Simulation summary

r2SCAN+D3(BJ) run on LaThAg4 (P6/mmm), 1 + 1 superlattice finished: density of states within about 0.4 eV of the Fermi energy = 0.743 states/eV per atom
r2SCAN+D3(BJ) run on Al2In4NPSb4 (P-4m2, no. 115), 1 + 1 superlattice (remark: doubtful: it includes the strain energy of another functional's geometry) finished: enthalpy of formation = -0.08 eV/atom